Calculated properties

* Mg₅Zn₂In (Fmmm), Au incorporated on the In sublattice, 1 out of 4: r2SCAN meta-GGA lattice constant c 12.98 Å, mean distance from the doped site to its 10 nearest neighbours 2.914 Å, change in volume per atom -1.712 %
* Pd₃AgTe(010) surface (P2₁/m), 4.7-Å-thick slab: r²SCAN+SOC work function 4.4 eV
* lithium alanate(001) surface (I4₁/a), 5.2-Å-thick slab: HLE16 electron affinity 2.3 eV
* Au₇AgGa₂Sb₂ (I4/mmm), neutral missing Au atom (12-fold site), 24-site supercell, all Δμ = 0 relative to the elemental phases: DFT (PBEsol) defect formation energy 0.7 eV
* AcHO₂(100) surface (P2₁), 4.2-Å-thick slab: DFT (PBEsol) surface energy 0.5 J/m2
* Sc7CBr12 (R3), S substituting for Br (site 3 of 4), 1 in 24: r2SCAN meta-GGA lattice constant a 13.72 Å, lattice constant c 9.270 Å, mean distance from the doped site to its 3 nearest neighbours 2.550 Å, change in volume per atom -0.910 %
* Pt₇Ga₂Sn (I4/mmm): PET-MAD-S 1.6 (machine-learned potential) bulk modulus 180 GPa
* bixbyite diindium trioxide (Ia3̄): r²SCAN+rVV10 energy of formation -1.9 eV/atom; vs observed: formation enthalpy = -221.3 kcal/mol, or -1.919 eV/atom (298 K)
* RbKNaSb(101̄0) surface (P3̄m1), 9.7-Å-thick slab: r2SCAN meta-GGA surface energy 0.4 J/m2
* TiSnSSe₃, atomically thin sheet: r²SCAN+rVV10 density of states within about 0.4 eV of the Fermi level 0.203 states/eV per atom
* ordered Mg₀.₂Cd₀.₈S₀.₄Te₀.₆(112̄0) surface (R3m), 4.4-Å-thick slab: BEEF-vdW calculated band gap 2.2 eV
* IrAu₂Zn₅(100) surface (I4/mmm), 6.0-Å-thick slab: r²SCAN+SOC density of states within about 0.2 eV of the Fermi level 0.281 states/eV per atom
* Ru₂NiAl₃(101) surface (P4/mmm), 8.4-Å-thick slab: r2SCAN meta-GGA mean distance to the nearest neighbour 2.475 Å, distance between the film's outermost nuclei 7.235 Å, shortest distance between two atoms 2.396 Å
* Sr₂SnS₃ (C2/c): r2SCAN meta-GGA (remark: doubtful) mean electron mass 0.28 m_e
* Ga₂Al₃N₃P₂ (R3m): MS1 density of states within about 0.4 eV of the Fermi level 0.056 states/eV per atom
* TaNb₂WC₄ (R3m): r²SCAN+SOC (remark: doubtful: it includes the strain energy of another functional's geometry) energy of formation -0.5 eV/atom
* Sc₂Cu₂In(100) surface (P4/mbm), 14.3-Å-thick slab: r²SCAN+SOC calculated band gap 0.0 eV
* Hf₂MoRu(110) surface (P4/mmm), 4.6-Å-thick slab: HSE06 hybrid DFT density of states within about 0.2 eV of the Fermi level 0.923 states/eV per atom
* Fe3Co2Pt3Ni4 (Pmm2), Pd substituting for Ni (next to 4 Fe, 2 Ni and 6 Pt), 1 in 16: r2SCAN meta-GGA density of states within about 0.4 eV of the Fermi level 0.507 states/eV per atom, spin polarisation near the Fermi level -41.96 %, net spin moment of the cell 68.01 μB, largest spin moment on one atom 3.386 μB
* ZnSn₃Te₄ (P4/mmm): v2-sregTM density of states within about 0.4 eV of the Fermi level 0.219 states/eV per atom
* TiV5 (C2/m), (110) surface, 3.6 Å film: PET-OMat-S (machine-learned potential) surface energy 2.4 J/m2
* LaHf2Ir2 (I4/mmm): mTASK density of states within about 0.2 eV of the Fermi level 0.799 states/eV per atom
* Cd4STe3 (Amm2), As substituting for Te (site 2 of 2), 1 in 12: HSE06 hybrid DFT calculated widest gap near the Fermi level 0.921 eV
* Sn₂Pt₃S₂Se₈ (P3m1), P incorporated on the S sublattice (next to 3 Pt), 1 out of 6: r²SCAN+D3(BJ) density of states within about 0.4 eV of the Fermi level 0.125 states/eV per atom